transition-state theory on RPBE//r2SCAN+rVV10 run on silicon (100) surface in the 2×1 reconstruction with one hydrogen atom at each end of every dimer, etch step (*Si)2(*SiH)SiBr + Br2(g) → (*Si)2SiBr2 + *SiHBr (Br2 breaking the Si-Si dimer bond), 1.18 nm² slab model (remark: r2SCAN+rVV10 missed its lab check on barriers; a lower path may exist; for an etchant aimed at that atom, though a free one may go elsewhere) finished: log10 of the forward rate per vacant site (s⁻¹) from the gas at a reactant partial pressure of 1 Torr and 25 °C = -10.4, log10 of the forward rate per vacant site (s⁻¹) from the gas at a reactant partial pressure of 1 Torr and 250 °C = -5.0, log10 of the forward rate per vacant site (s⁻¹) from the gas at a reactant partial pressure of 1 Torr and 600 °C = -2.0
DFT (r2SCAN) run on Sc at the Σ3 (112)[1-10] symmetric tilt grain boundary (coherent twin) in bcc Mo, substitutional at Mo site, 8.22 solute atoms/nm² (remark: the solute's site lies off the boundary plane; the solute changed the boundary's structure) finished: closest Sc-Sc approach = 2.73 Å, min. Sc-Mo interatomic distance, d_min = 2.79 Å, Q_Bader of solute Sc = 1.31 e, solute-induced expansion normal to the boundary (relative to the clean boundary) = 0.20 Å
DFT (PBEsol) run on Os monomer on Cu(111) (remark: the same calculation in r2SCAN+rVV10 missed its lab check on metal adatoms) finished: E_ads (vs. isolated atom, negative = bound) = -4.324 eV
TASK on r2SCAN+rVV10 geometries run on tetragonal (P4mm) BaTiO3(001) sandwiched between short-circuited Pt(001) electrodes, film of 17 cation planes ending in BaO, fcc Pt taking the film's in-plane lattice, abrupt single-domain model, one complete Pb layer replacing the outermost cations at the top interface (remark: not checked against measurements; such voltages were far off in lab checks, mostly with the wrong sign) finished: built-in voltage V_bi (top minus bottom electron barrier, D = 0) = -0.16 V
DFT (r2SCAN) run on low-density amorphous structure of InGaZnO4 at 5.53 grams per cubic centimetre, O atom (bonded to 1 In, 1 Ga and 2 Zn; 3.89 Å from the defect) at interstitial H (charge +1; as a hydroxyl; nearest metals Ga at 2.3 Å, Zn at 2.3 Å, Zn at 2.7 Å, Ga at 2.8 Å and In at 3.0 Å) (remark: such values missed their lab check; a learned potential made the glass) finished: electric quadrupole coupling constant C_Q of the O-17 nucleus = 2.76 MHz, EFG asymmetry parameter η = 0.39
HSE06 on r2SCAN geometries run on a-In–Ga–Zn–O with cation ratio In:Ga:Zn = 2:3:1, O atom (bonded to 2 Ga and 1 Zn; 3.22 Å from the defect) at interstitial H (charge +1; as a hydroxyl; nearest metals Ga at 2.6 Å, In at 2.7 Å, In at 2.7 Å, Zn at 3.2 Å and Ga at 3.2 Å) (remark: such values missed their lab check; a learned potential made the glass; includes a lasting rearrangement of the glass) finished: electric quadrupole coupling constant C_Q of the O-17 nucleus = 5.36 MHz
harmonic transition-state theory on r2SCAN+rVV10//rev-vdW-DF2 run on reaction Ru(tmm)(CO)3* → Ru(tmm)(CO)2* + CO* on Al-terminated RuAl(100) precovered with 1.9 tmm per nm², 1.61 nm² cell, tmm: trimethylenemethane (remark: the same calculation in rev-vdW-DF2 missed its lab check on clean surfaces' barriers; may be too fast, as any rise to the separated fragments isn't counted) finished: log10(k_f/s⁻¹) at 200 °C = 9.6, log10(k_f/s⁻¹) at 300 °C = 10.2, log10(k_f/s⁻¹) at 400 °C = 10.6, log10 of the reactive sticking coefficient at 300 °C, neglecting site blocking by the layer = 0.0
transition-state theory on HSE06-D3(BJ)//r2SCAN+rVV10 run on hydroxylated α-Al2O3(0001), with 15.3 bridging OH per nm², reaction O-Si(SiCl3)Cl2* + H2O → O-Si(SiCl3)Cl(OH)* + HCl (co-reactant's ligand exchange; following O-H* + Si2Cl6 → O-Si(SiCl3)Cl2* + HCl; the grafted Si is bonded to one O and two OH of the surface; SiCl3 = trichlorosilyl), lateral cell size 1.37 nm² (remark: r2SCAN+rVV10 missed its lab check on barriers; the products lie above the transition state; the saddle may be that of another motion) finished: log10(k_f/s⁻¹) at 300 °C starting from the adsorbed pre-reaction complex = 7.9, log10(k_f/s⁻¹) at 400 °C starting from the adsorbed pre-reaction complex = 8.5
LAK on r2SCAN geometries run on amorphous In-Ga-O with In:Ga = 1:5, Ga atom (bonded to 4 O; to 5 O without the defect; 2.18 Å from the defect) at an O vacancy with two H 4.2 and 7.2 Å away (charge +2; as one H on metal and a hydroxyl; the missing O was bonded to 3 Ga; the metals nearest to the vacant site are Ga at 1.9 Å, Ga at 2.2 Å, Ga at 2.3 Å, Ga at 3.0 Å and Ga at 3.0 Å) (remark: such values missed their lab check; a learned potential made the glass) finished: ⁷¹Ga NMR quadrupolar coupling parameter C_Q = -13.7 MHz
harmonic transition-state theory on r2SCAN+rVV10//rev-vdW-DF2 run on the reaction Rh(acac)3* → Rh(acac)2* + acac* on Rh(211) precovered with 5.6 NH per nm², 1.78 nm² cell, acac: acetylacetonate (remark: the same calculation in rev-vdW-DF2 missed its lab check on clean surfaces' barriers; DFT didn't follow the whole path; the slab's lower magnetic state isn't used; may be too fast, as any rise to the separated fragments isn't counted) finished: log10(k_f/s⁻¹) at 200 °C = -0.2, log10(k_f/s⁻¹) at 300 °C = 1.8, log10(k_f/s⁻¹) at 400 °C = 3.3
LAK on r2SCAN geometries run on amorphous In-Zn-O with In:Zn = 2:1, Zn atom (neighbours O at 1.92, 1.94 and 2.02 Å; H at 1.62 Å; nearest metal Zn at 2.61 Å; 1.62 Å from the defect) at interstitial H (charge -1; as H on metal; nearest metals Zn at 1.6 Å, Zn at 1.7 Å, In at 2.9 Å, In at 3.3 Å and Zn at 3.6 Å) (remark: such values missed their lab check; a learned potential made the glass; usually not the lowest form at this charge; includes a lasting rearrangement of the glass) finished: C_Q(⁶⁷Zn) = 13.8 MHz, EFG asymmetry parameter η = 0.41
HSE06 on r2SCAN geometries run on amorphous In-Ga-O with In:Ga = 2:1, O atom (bonded to 2 In and 1 Ga at 1.81 to 2.14 Å), sample 7, generated by quenching, no defect introduced (remark: such values missed their lab check; a learned potential made the glass) finished: electric quadrupole coupling constant C_Q of the O-17 nucleus = 5.95 MHz
G0W0@ωB97X-D3(BJ)//ωB97X-D3(BJ) run on gaseous Al(acac)3, name: tris(acetylacetonato)aluminium (remark: not checked against measurements) finished: E_B of occupied level 14 (numbered from the HOMO, degenerate levels grouped) = 14.8 eV, E_B of occupied level 15 (numbered from the HOMO, degenerate levels grouped) = 15.1 eV, E_B of occupied level 16 (numbered from the HOMO, degenerate levels grouped) = 15.9 eV, E_B of occupied level 17 (numbered from the HOMO, degenerate levels grouped) = 16.2 eV, E_B of occupied level 18 (numbered from the HOMO, degenerate levels grouped) = 16.8 eV, E_B of occupied level 19 (numbered from the HOMO, degenerate levels grouped) = 17.3 eV
r2SCAN-D4//ωB97X-D3(BJ) run on gas-phase oxidative addition Mo(EtCp)2 + CH3OH → MoH(CH3O)(EtCp)2 (remark: the same calculation in ωB97M-V missed its lab check on transition metals' reaction enthalpies) finished: H(products) − H(reactants) at 298 K = -126.5 kJ mol⁻¹
r2SCAN ΔSCF on r2SCAN+rVV10 geometries run on (111) face of germanium whose topmost atoms each carry a single hydrogen atom, Mo atom (in ClMoO2; bonded to 2 O and Cl, and to Ge of the surface) of the adsorbed product of the step Ge-H* + MoO2Cl2 → Ge-MoO2Cl* + HCl, adsorbed at an areal density of 0.80/nm² (remark: its lab check passed, but had no case like this; its calibration, in a metal, may not carry over; the product may have lower forms; less sure, as electrons probably drifted into a level that the hole pulls down; less sure for a transition metal in a compound) finished: Mo 3d5/2 core-level binding energy (CLBE, from the surface's pre-adsorption vacuum level, aligned to one measured peak) = 235.36 eV
DD-r2SCAN run on monoclinic HfO2, In-vacancy pair (In_Hf–Va_O), ground-state configuration in each charge state (remark: not checked against measurements) finished: trap level E_t − E_v (+2/+1) = 0.71 eV, pressure coefficient of the (+2/+1) transition level relative to the valence band maximum = -6 meV/GPa, linear pressure coefficient of E_CBM − ε(+2/+1) = 14 meV/GPa
DD-r2SCAN run on 4H-CSi in P63mc, Ti-H pair (Ti_Si–H_i), quasi-cubic (k) Si site, total magnetic moment 1 μB for q = 0 and 0 μB for q = -1, metastable configuration for q = 0 (remark: one charge is never the lowest (negative U); such values missed their lab check) finished: classical (Franck-Condon) emission energy for radiative electron capture at charge 0 = 2.14 eV, Franck-Condon photoionization energy for electron release from charge -1 = 3.03 eV, photon energy of vertical emission on hole capture at charge -1, if radiative = 0.48 eV, vertical photoionization energy for hole emission from charge state 0 = 1.36 eV
rev-vdW-DF2 run on bare Ru(0001), band of the symmetric Ru-Si stretch of SiH bonded to three Ru (one mode per cell) at the reacting site after the step SiH3* → SiH2* + H* (earlier: SiH4 dissociates at its bond to H), 1.0 nm² cell (remark: such values missed their lab check in r2SCAN+rVV10; other bonds also changed, which the equation doesn't show; the product may have lower forms) finished: harmonic normal-mode frequency = 416 cm⁻¹
PBEsol on r2SCAN+rVV10 geometries run on a shorted capacitor of polar (Pca21) ZrO2 (001) between Mo(110) electrodes, 8 cation planes thick, bcc Mo strained to fit the film, abrupt single-domain model, polarization counted from cubic fluorite, with 1/2 O added for each outermost cation at its top interface, polarized toward the top interface (remark: the same calculation in HSE06 missed its lab check) finished: electron barrier Φ_e at the interface with negative bound polarization charge = 1.18 eV, n-type SBH (polarization into the interface) = 1.16 eV, p-type SBH (polarization away from the interface) = 2.67 eV, hole barrier height for polarization directed toward the interface = 2.69 eV
dielectric-dependent r2SCAN hybrid on r2SCAN geometries run on gallium arsenide GaAs in F-43m, Be on Ga's site at the As core of the Frank partial of vacancy type, Burgers vector b = 1/3⟨111⟩, dislocation line ∥ ⟨110⟩, stacking fault plane (111), most stable core found, defect spacing along the line 16.0 Å (remark: the same calculation in r2SCAN missed its lab check in Si; includes the potential of a charged line, which depends on the cell) finished: defect–dislocation binding energy for q = -1, positive for attraction = 0.05 eV
TASK on r2SCAN geometries run on AlP (F-43m) with Ge on 1.56% of the P sites (3.8×10²⁰ cm⁻³), periodic array of neutral dopants, at the undoped r2SCAN lattice, site symmetry 3m, no spin-orbit coupling (remark: not checked against measurements; another form is close in energy, and other methods may prefer it; the valence band edge is ill-defined) finished: calculated band center of the lowest spin-minority impurity band in the band gap, measured from the valence band maximum = 0.18 eV, calculated lower edge of the lowest minority-spin in-gap impurity band relative to the VBM = 0.01 eV, calculated top of the lowest minority-spin impurity band in the gap above the valence band edge = 0.33 eV, filling of the lowest minority-spin impurity-derived band between the VBM and CBM = 100 %, Ge weight of the lowest minority-spin impurity band in the band gap = 31 %, weight of the lowest minority-spin in-gap impurity band on the atoms neighboring Ge = 14 %
RPBE run on titanium silicide Ti5Si3 in P63/mcm, Mn5Si3-type, uniaxial tension along [10-10], other stress components relaxed (remark: past the first instability in r2SCAN) finished: true tensile stress σ at ε = 20% = 26.2 GPa, true tensile stress σ at ε = 22.5% = 27.1 GPa, true tensile stress σ at ε = 25% = 27.5 GPa, true tensile stress σ at ε = 27.5% = 27.2 GPa, true tensile stress σ at ε = 30% = 18.1 GPa
rev-vdW-DF2 run on clean Ir(111) surface, band of the umbrella of CH3 bonded to Al (one mode per cell) at the reacting site before the step Cl* + AlMe2* → AlMe2Cl (earlier: AlMe2Cl monomer dissociates at its bond to Cl), A_cell = 1.0 nm² (remark: not checked against measurements) finished: infrared intensity per cell for polarization perpendicular to the surface = 3.0 km/mol
RPBE run on Ir(111)/bcc Ta(110) CSL heterointerface containing W, 0.77 nm² of interface per solute atom, supercell with 6:5 surface cells, rotation angle 19.5°, in-plane strains in Ta of 0.8% and -1.3% (remark: the same calculation in r2SCAN missed its lab check; an idealized interface, with no sites tried inside the Ta; the conductor would break within itself first) finished: change in ideal work of separation per segregant atom, Rice-Wang thermodynamic model, segregant on the Ta fracture surface (negative if embrittling) = 2.75 eV